Simulation summary

Q: What does r²SCAN give for NbV8Mo (space group C2/m)?
A: The mean bond length between the Nb site and its 8 nearest neighbours is 2.666 Å.

Q: What does rev-vdW-DF2 give for Nb2Pt2Se5Te3 (space group Pm)?
A: The mean bond length between the Nb site and its 8 nearest neighbours is 2.776 Å.